polar orthorhombic (Pca21) Hf₀.₅Zr₀.₅O₂ with Al on 3.12% of the cation sites and F on 1.56% of the anion sites (stress-free, single Zr₁₆Hf₁₅AlO₆₃F special quasirandom structure, collective polarization reversal through the nonpolar tetragonal intermediate) was studied in r2SCAN+rVV10 (remark: this method missed its lab check; real films switch at far lower fields), where its intrinsic coercive field from the path's steepest slope (forward) equals 13.3 MV/cm and its intrinsic coercive field from the path's steepest slope (backward) equals 15.7 MV/cm. Within transition-state theory on optB88-vdW//r2SCAN+rVV10, tricarbonyl(trimethylenemethane)ruthenium adsorbed on a full inhibitor layer of iodoethane (bound by EtI → C2H4* + I* + ½ H2; 2.5 per nm²) on bare Ru(0001) (1.57 nm² cell) (remark: not checked against measurements; with estimated vibrations) is found to have a Arrhenius activation energy of molecular desorption (250 °C) of 0.61 eV, a log10 of the rate constant of molecular desorption in s⁻¹ (150 °C) of 10.3, a log10 of the rate constant of molecular desorption in s⁻¹ (250 °C) of 11.7 and a log10 of the rate constant of molecular desorption in s⁻¹ (350 °C) of 12.6. Within LDA on r2SCAN+rVV10 geometries, O_N substitutional defect at the 180° DW on (101̄0) in wz-AlN (IDB* (zigzag), biaxial (0001) strain of +2%, defect charge state +1, areal density on the wall 1/(93 Å²), wall motion with no bowing or kinks allowed) (remark: not checked against measurements; uncorrected for its images' field, which can attract the wall) is found to have a barrier for the wall to step through the defect (easier direction) of 2.201 eV, a barrier for the wall to step through the defect (harder direction) of 2.370 eV, a highest overall climb for the wall to pass the defect (easier direction) of 2.484 eV and a highest overall climb for the wall to pass the defect (harder direction) of 2.490 eV. Within HSE06 on r2SCAN geometries, an O atom (bonded to 3 In; 3.05 Å from the defect) at an O vacancy (charge +2; the missing O was bonded to 3 In; nearest metals In at 2.5 Å, In at 2.9 Å, In at 3.2 Å, In at 3.6 Å and In at 3.8 Å) in a-In₂O₃ (remark: such values missed their lab check; a learned potential made the glass; includes a lasting rearrangement of the glass) is found to have a quadrupole coupling C_Q of ¹⁷O of 3.87 MHz. the gas-phase dissociation TaCl(NH2) → Ta(NH2) + Cl was studied in ωB97M-V//ωB97X-D3(BJ) (remark: not checked against measurements; a ground state's spin is unsure; spin-contaminated), where its bond dissociation energy at 0 K equals 5.02 eV. An N atom (in C4H12N2Si; bonded to 2 C and Si; accepting an H bond from O) of the adsorbed product of the step O-SiH(NMe2)2* + H → O-Si(NMe2)2* + H2 (earlier: SiH(NMe2)3 binds at O-H and loses NMe2 as HNMe2) on α-cristobalite SiO2(101) with 4.9 single silanols per nm² (coverage 0.61 per nm²) was studied in PBEsol ΔSCF on r2SCAN+rVV10 geometries (remark: its lab check passed, but had no case like this; the product may have lower forms), where its core-level N 1s binding energy (from the vacuum level of the adsorbate-free surface, calibrated to one measured line) equals 404.56 eV. Within HSE06 on r2SCAN+rVV10 geometries, an antipolar o-HfO₂ (100) film (Pbca, freestanding, 6 cation layers thick) (indexing cell 10.0 Å × 5.2 Å × 5.0 Å, O-to-NH substitution density of 1 per 26 Å² per side) (remark: not checked against measurements) is found to have a surface energy (mean of both faces, relative to the crystal and free NH3 and H2O at 0 K) of 2.58 J/m², an energy relative to the bulk monoclinic (P21/c) phase and free NH3 and H2O at 0 K of 763.2 meV per cation, an energy of the crystal that it was cut from relative to the bulk monoclinic (P21/c) phase of 57.8 meV per cation and an energy change from the bare film (per O replaced by NH, taking up NH3 and giving off H2O, negative if favorable) of 1.031 eV. MeOH adsorbed on TiN(111), with a full layer of O in the places of the next N, and H on one O in three (associative (non-dissociative) adsorption at 1.08 nm⁻²) was studied in vdW-DF2 (remark: not checked against measurements; an idealized termination), where its adsorption energy (negative if bound) equals -0.60 eV. the Si atom adsorbed on the Si termination of CsCl-type RuSi(111) (most stable termination, unreconstructed) was studied in r2SCAN + transition-state theory with r2SCAN vibrations (remark: this method missed its lab check on pure metals' adatoms; this ideal face wouldn't be stable in equilibrium), where its log10 of the defect's own diffusion coefficient in cm²/s at 300 °C equals -9.3. Within rev-vdW-DF2 on r2SCAN+rVV10 geometries, one NH3 molecule in OSG (SiCOH) with one methyl group per Si atom (modeled as Si₂₂C₂₂O₃₃H₆₆) (energetically preferred site in one glass model, centered 2.51 Å from the nearest atom of the unperturbed network, closest approach H–O at 2.35 Å) (remark: not checked against measurements; the glass is a bond-switching model) is found to have a solution energy (from the free gas, negative if bound) of -0.44 eV. a cluster of 2 Rh atoms on the bare MgO(100) surface (most favorable adsorption geometry found, cluster unreacted with the surface) was studied in rev-vdW-DF2 (remark: the same calculation in r2SCAN+rVV10 missed its lab check), where its binding energy per atom against isolated adatoms (positive if bound) equals 0.93 eV, its energy to detach one atom as an isolated adatom equals 1.85 eV, its energy per atom relative to the bulk metal equals 3.47 eV and its binding energy per atom against free atoms (positive if bound) equals 2.65 eV. Within r2SCAN on r2SCAN+rVV10 geometries, a C atom (bonded to 3 H and Si; one of 4 alike) of intact adsorbed SiMe3(NHSiMe3) on bare cubic TaN(100), distorted (coverage 0.65 per nm²) (remark: the thin slab distorts; the surface is metastable, as it has a lower form; at best metastable, as a reacted form is lower; the hole is probably overscreened in this small cell) is found to have a Bader charge of C (with the core hole, counting its charge) of -1.45 e and an adsorbate's gain of Bader electrons with the core hole (which overstates the charge transfer) of 0.59. Within hybrid DFT (HSE06), As on the Cu site (As_Cu) in cubic Cu₂O (cuprous oxide) [#224] (remark: a charge may not be stable) is found to have a lowest stable charge of -2 e. Within ωB97X-D3(BJ), gaseous ZrCp (name: (cyclopentadienyl)zirconium) (remark: a ground state's spin is unsure) is found to have a Zr-C distance (center to ligand) of 2.413 Å. the gas-phase reaction InH2(NEtMe) → InH + HNEtMe was studied in CCSD(T)//PBE0-D3(BJ) (remark: not checked against measurements), where its activation enthalpy at 298 K (one step) equals 185.5 kJ/mol. the gas-phase reaction WF5(NiPr2) → WF5 + NiPr2 was studied in r2SCAN-D4//PBE0-D3(BJ) (remark: not checked against measurements), where its bond dissociation enthalpy at 298 K equals 304.2 kJ/mol. Within DFT (r2SCAN), an In atom (bonded to 4 O; to 5 O without the defect; 2.46 Å from the defect) at an O vacancy (charge 0; the missing O was bonded to 1 In, 2 Ga and 1 Zn; nearest metals Zn at 1.7 Å, Ga at 1.8 Å, Ga at 1.9 Å, In at 2.5 Å and Zn at 3.7 Å) in low-density non-crystalline InGaZnO₄ (mass density 5.24 g/cm³) (remark: not checked against measurements; a learned potential made the glass; with the core hole its sign may differ) is found to have an initial-state In 1s binding-energy shift (relative to its element's mean in the defect-free film) of 0.17 eV and an initial-state In 1s binding-energy shift (relative to the same atom without the defect) of 0.20 eV. Within DFT (r2SCAN), Ta segregated at the Σ9 (221)[11̄0] symmetric tilt grain boundary in bcc Mo (solute replacing Mo at 1.1 Å from the GB plane, coverage of 1 atom per 0.89 nm²) (remark: this method missed its lab check) is found to have a segregation energy from a substitutional site in bulk Mo (negative if bound) of -0.03 eV. Within r2SCAN with HSE06 band edges, Cr on the Ga site (Cr_Ga) in zinc-blende gallium phosphide [#216] (remark: such peaks were too low in GaN; this method missed its lab check on levels) is found to have an emission peak if radiative (hole capture at charge -1) of 1.07 eV. Within TASK on r2SCAN geometries, Fd-3m Ge_(1−x)In_x with x = 0.781% (3.4×10²⁰ substitutional In atoms per cm³) (regularly spaced neutral dopants, constrained to the pristine r2SCAN cell, no SO coupling, CBM assigned to the L point) (remark: not checked against measurements) is found to have a dopant scattering potential for holes (rms matrix element times cell volume, between states 0.48 Å⁻¹ apart and 0.28 eV from the band edge) of 82 eV Å³. Co(CH3CH(CH2)CH3)Cl adsorbed on Al/Co-terminated CoAl(110) was studied in rev-vdW-DF2 (remark: the program warned about an electronic state), where its C-H bond length within the adsorbate equals 1.20 Å, its longest C-C bond length within the adsorbate equals 1.54 Å and its Co-Cl bond length within the adsorbate equals 2.16 Å. Within HISS + one-dimensional multiphonon theory with HSE06 coupling, C on O's site in β-Ga2O3 [C2/m] (on the O site with 3 Ga neighbours at a mean 1.91 Å, net spin 0 μB at charge +2 and 1 μB at charge +1, in a metastable form at charge +1) (remark: one charge is never the lowest (negative U); such values missed their lab check badly, and real capture can be far faster) is found to have a direct multiphonon capture cross-section at 300 K (electron capture at charge +2) of 1.4e-14 cm². the gas-phase reaction HfCl(OiPr)3 → Hf(OiPr)3 + Cl was studied in r2SCAN-D4//PBE0-D3(BJ) (remark: not checked against measurements), where its bond dissociation enthalpy at 298 K equals 521.1 kJ/mol. Within B2GP-PLYP-D3(BJ)//ωB97X-D3(BJ), electron-impact dissociative attachment of HfCl₃Br gas forming HfCl₂Br and Cl⁻ (remark: not checked against measurements) is found to have a thermochemical threshold energy at 0 K of 1.75 eV. Within HISS, a Si dangling bond (backed by two Si and one Ge) with added H near the interface of HfO2/SiO2 on Si0.75Ge0.25(001) strained to Si (d = 0.5 Å into Si₀.₇₅Ge₀.₂₅, measured from interface 1 (SiO₂ on the upper (001) face of Si₀.₇₅Ge₀.₂₅)) (remark: one site in one model; shallow levels aren't counted; a lower structure may be missing) is found to have a stable charge across the gap of Si0.75Ge0.25 of 0.00 e. atomic C adsorbate on the Si termination of IrSi(011) (b < a < c) was studied in optB88-vdW//rev-vdW-DF2 (remark: the same calculation in rev-vdW-DF2 missed its lab check), where its formation energy (against CH4(g) and H2(g)) equals 2.98 eV. the gas-phase dissociation ZnH(OSiMe3)⁻ → Zn(OSiMe3) + H⁻ was studied in ωB97M-V//ωB97X-D3(BJ) (remark: not checked against measurements), where its dissociation energy at 0 K equals 2.78 eV. Within r2SCAN+rVV10, the reaction Sc-O + H2O → Sc-OH + H-O of one molecule with one Sc-O bond in Sc₂O₃ (amorphous) (at one 2.11 Å bond picked for a low transition state and for a low product, with the attacked Sc bonded to 6 O, and the leaving O to 4 Sc at angles of 101°, 104° and 113° to the bond, at the transition state) (remark: a learned potential made the glass; the attacked bond doesn't fully break) is found to have an imaginary wavenumber with the rest of the glass held still of 237 cm-1, a distance from the attacked Sc to the leaving O of 2.26 Å, a distance from the attacked Sc to the molecule's O of 2.28 Å, a distance from the molecule's O to the transferred H of 1.24 Å and a distance from the leaving O to the transferred H of 1.18 Å. the gas-phase dissociative ionization e⁻ + Mo(CO)5(PMe3) → Mo(CO)4(PMe3)⁺ + CO + 2 e⁻ was studied in ωB97M-V//ωB97X-D3(BJ) (remark: not checked against measurements; far from the other functionals), where its thermochemical threshold energy at 0 K equals 8.59 eV. Within RPBE//r2SCAN+rVV10, the reaction GaCH3(g) → GaCH3* (adsorption of a growth species) on clean (2×2)-reconstructed GaAs(111)B surface (1.66 nm² supercell) (remark: not checked against measurements; a bond of the slab itself opens) is found to have an adsorption energy (negative if bound) of -1.09 eV. The band of the Si-H stretch of SiH bonded to Ge and two Si (one mode per cell) at the reacting site after the step GeH3* → GeH* + H2(g) (at two bonded surface atoms (Ge-GeH3 and Ge-H)) on (110)-oriented silicon with hydrogen surface termination outside the reaction site (1.3 nm² surface cell) was studied in DFT (PBEsol) (remark: not checked against measurements; the product may have lower forms; rough, from few k-points), where its infrared intensity (per cell, summed over both in-plane directions) equals 28 km/mol. Within DFT (r2SCAN), Ni on the Si site (Ni_Si) in orthorhombic TiSi₂ (titanium disilicide) [#63] (4c silicon site, first neighbor another silicon atom 2.51 Å away) (remark: not checked against measurements) is found to have a formation energy relative to that of Ni's most stable site (extreme Ti-rich limit, where a native defect costs no energy) of 0.00 eV, a formation energy relative to that of Ni's most stable site (extreme Si-rich limit, where a native defect costs no energy) of 0.39 eV and a formation energy relative to that of Ni's most stable site (chemical potentials midway between their two extremes) of 0.00 eV.